- MgMnSi2 [Pnma]: DFT-r2SCAN formation energy -0.1 eV/atom